CuTa2Sb3 in P-4m2, No. 115
functional: PBEsol
volume: 19.3 Å³ per atom

RbLiIrF6 in P312, No. 149
functional: SevenNet-0 (machine-learned potential)
frequency of the lowest Γ-point optical mode (negative values denote imaginary frequencies): 50.80 1/cm